Calculated properties

[r²SCAN] low-density a-InGaZnO₄ (ρ = 4.75 g/cm³), O atom (bonded to 1 In, 1 Ga and 2 Zn at 1.90 to 2.23 Å), defect-free, quenched sample 2 (remark: such values missed their lab check; a learned potential made the glass): ¹⁷O quadrupole coupling constant (C_Q) = 1.97 MHz, η_Q = 0.87
[r2SCAN with semicore states] amorphous phase of In-Ga-Zn-O with 10:1:1 cation stoichiometry, O atom (bonded to 4 In at 2.11 to 2.44 Å), defect-free, quenched sample 3 (remark: such values missed their lab check; a learned potential made the glass): ¹⁷O quadrupole coupling constant (C_Q) = 2.21 MHz